Calculated properties

With HSE06 hybrid DFT, we obtain for the scandium tin oxide Sc6Sn2O [#225] (remark: without LO-TO splitting) a top optical phonon of 374 cm-1.
Calculations on the Sc-Zr-Ru-Fe compound ScZrRuFe [#216] with DFT (PBEsol) (remark: without LO-TO splitting) yield a top optical phonon of 263 cm-1.
Calculations on AuCdAlTe3 [Cm] with MACE-MPA-0 (machine-learned potential) (remark: without LO-TO splitting) yield a top optical phonon of 287 cm-1.
With r2SCAN meta-GGA, we obtain for Al6N2P3As [P3m1] (remark: without LO-TO splitting) a top optical phonon of 733 cm-1.
With N12, we obtain for Pb2CGe [#186] (remark: without LO-TO splitting) a top optical phonon of 437 cm-1.
With DFT (PBEsol), we obtain for the Au-Ag compound Au5Ag [#189] (strained +0.75% in shear between [0001] and [11-20]) (remark: without LO-TO splitting) a top optical phonon of 155 cm-1.
With HSE06 hybrid DFT, we obtain for Sn3InO [Pm-3m] (+2% biaxial strain in the (001) plane) (remark: without LO-TO splitting) a top optical phonon of 87 cm-1.
Calculations on the Ba-Rh-Ga compound BaRh2Ga [#166] with DFT (PBEsol) (remark: without LO-TO splitting) yield a top optical phonon of 230 cm-1.
Calculations on Si4C3Ge [Pmm2] with r2SCAN meta-GGA (remark: without LO-TO splitting) yield a top optical phonon of 797 cm-1.
With DFT (PBEsol), we obtain for MgMnC2O6 [#148] (biaxial ε∥ = -0.5%, (10-10) plane) (remark: without LO-TO splitting) a top optical phonon of 1427 cm-1.
With HSE06 hybrid DFT, we obtain for the Ti-Ir compound TiIr [#65] (biaxial ε∥ = +0.75%, (001) plane) (remark: without LO-TO splitting) a top optical phonon of 318 cm-1.
Calculations on Sr4GeTeI2 [P2/m] (+3% uniaxial strain along [100], other dimensions held) with r2SCAN meta-GGA (remark: without LO-TO splitting) yield a top optical phonon of 161 cm-1.